orthorhombic CrMoN2 (space group Pmm2, No. 25), +2% biaxial strain in (001), no Poisson relaxation; PBE; density of states within about 0.2 eV of the Fermi energy: 0.702 states/eV per atom; avg. Fermi velocity v_F: 3.252 10⁵ m/s; strain energy: 18.88 meV atom⁻¹; ⟨σ_∥⟩ (tension positive): 15.99 GPa
tetragonal TiMoN (space group I41md, No. 109), uniaxial [100] strain of +1.2%; PBEsol; density of states within about 0.2 eV of the Fermi energy: 0.797 states/eV per atom; strain energy: 1.809 meV atom⁻¹; σ_uniaxial (tensile > 0): 4.272 GPa
tetragonal CoNi2Si6 (space group I4/mmm, No. 139), uniaxial [100] strain of +1%; PBE; density of states within about 0.2 eV of the Fermi energy: 0.174 states/eV per atom; strain energy: 0.760 meV atom⁻¹; σ_uniaxial (tensile > 0): 1.831 GPa
NbS2, sheet, +1.5% in-plane biaxial strain; r2SCAN; density of states within about 0.2 eV of the Fermi energy: 0.944 states/eV per atom; strain energy: 6.869 meV atom⁻¹; average in-plane stress (tensile positive): 2.163 N/m
monoclinic CoCrSi2 (space group P21, No. 4), shear strain of +2.25% between the [001] and [010] directions; PBE; density of states within about 0.2 eV of the Fermi energy: 0.732 states/eV per atom; spin polarisation of the electronic states near the Fermi level: -15.65 %; maximum atom-resolved spin moment: 0.448 μB; strain energy: 1.981 meV atom⁻¹; shearing stress (τ): 2.418 GPa
monoclinic IrRhCo2 (space group Cm, No. 8), uniaxial [010] strain of +2%; PBEsol; density of states within about 0.2 eV of the Fermi energy: 1.441 states/eV per atom; avg. Fermi velocity v_F: 3.040 10⁵ m/s; spin polarisation of the electronic states near the Fermi level: -7.30 %; maximum atom-resolved spin moment: 1.260 μB; strain energy: 5.644 meV atom⁻¹; σ_uniaxial (tensile > 0): 7.328 GPa
L12 Fe3Pd; MS2; density of states within about 0.2 eV of the Fermi energy: 1.021 states/eV per atom; avg. Fermi velocity v_F: 3.220 10⁵ m/s; spin polarisation of the electronic states near the Fermi level: -72.06 %; maximum atom-resolved spin moment: 2.812 μB
tetragonal ZrTi2N3 (space group I4/mmm, No. 139); PBE; density of states within about 0.2 eV of the Fermi energy: 0.376 states/eV per atom